Computed values

RbZn₄GaAs₄ in I4̄m2
functional: DFT (r2SCAN)
crystallographic density D_x: 5.25 g/cm³
decomposition energy (negative if stable): 62 meV atom⁻¹
atomisation energy per atom: 2.44 eV per atom

LaNi₃N in Pm3̄m
functional: DFT (r2SCAN)
crystallographic density D_x: 8.31 g/cm³
atomisation energy per atom: 4.64 eV per atom
DOS at E_F: 0.227 per eV per atom